Task: estimate the HSE06 on r²SCAN geometries result for a Zn atom (bonded to 4 O; 3.83 Å from the defect) at an O vacancy (charge +2; the missing O was bonded to 2 In and 1 Zn; nearest metals In at 2.3 Å, Zn at 2.3 Å, In at 2.7 Å, Zn at 2.8 Å and Zn at 2.9 Å) in amorphous In-Zn oxide (In:Zn = 1:3) (remark: such values missed their lab check; a learned potential made the glass; the sign means little, as η is near 1).
Answer: C_Q(⁶⁷Zn) 18.9 MHz

Q: What does one-shot HSE06 on r²SCAN+rVV10 orbitals and geometries give for a freestanding Hf0.5Zr0.5O2 membrane with (011) faces and 8 cation layers, derived from the polar oIII polymorph (Pca2_1) (polar axis: c, ordering: alternate Hf and Zr planes, cell area: 37 Å², adsorbed per face: 2 H2O/cell, positive-to-negative face transfer: 1 H⁺/cell) (remark: this method missed its lab check; sensitive to the arrangement of H; the k-mesh can miss a band edge)?
A: The ionization energy from the bulk VBM at the positive polar surface is 8.22 eV and the bulk-referenced IP on the negative side of the polarization is 6.85 eV.

Task: estimate the DFT-PBEsol result for a coherent epitaxial Pb layer on a one-monolayer-thick WS2 sheet (remark: the same calculation in r2SCAN+rVV10 missed its lab check on wetting; the program warned about an electronic state).
Answer: energy released per atom on forming the first monolayer from free gas-phase atoms (positive if exothermic) 2.78 eV

Task: estimate the optB88-vdW//rev-vdW-DF2 result for CH3F adsorbate on the silicon-terminated (112) face of tetragonal-phase MoSi2 (remark: the same calculation in rev-vdW-DF2 missed its lab check).
Answer: binding energy to the surface (negative if bound) -0.26 eV and E_f [CH4(g)/HF(g)/H2(g) reference] 0.81 eV